Simulation summary

PET-MAD-S 1.6 (machine-learned potential) gives Zr<sub>3</sub>Au<sub>2</sub>In (P4/mmm, tetragonal) (ε_[001] = -1%, uniaxial) a V/N of 20.3 Å³ per atom.

GGA-PBEsol predicts that vanadium monoboride (Pnma, orthorhombic) has a DOS near E<sub>F</sub> (about ±0.2 eV) of 0.266 states/eV per atom.

LDA predicts that Y<sub>2</sub>SeO<sub>6</sub> (I-42m, tetragonal) (remark: doubtful: it includes the strain energy of another functional's geometry) has a formation energy of -2.66 eV atom⁻¹.

GGA-PBEsol predicts that Zr<sub>2</sub>TaVGe<sub>2</sub> (Immm, orthorhombic) has a compression modulus of 161 GPa.

HSE predicts that Cu<sub>3</sub>AsS<sub>4</sub> (P-43m, cubic) ((111) in-plane biaxial strain of +2%) has a computed band gap E<sub>g</sub> of 0.00 eV. In experiments on unstrained Cu3AsS4 (phase not stated), the band gap is 1.24 eV (298 K).

r2SCAN+D3(BJ) gives HgAlBr<sub>4</sub> (P-1, triclinic) a m<sub>h</sub>* (harmonic average over directions) of 1.209 mₑ.

GGA-PBEsol gives Sc<sub>2</sub>HfPd (P4/mmm, tetragonal) a V/N of 19.7 Å³ per atom.

TASK predicts that Cd<sub>2</sub>SiGeP<sub>3</sub>Sb (P1, triclinic) has a m<sub>h</sub>* (harmonic average over directions) of 0.223 mₑ.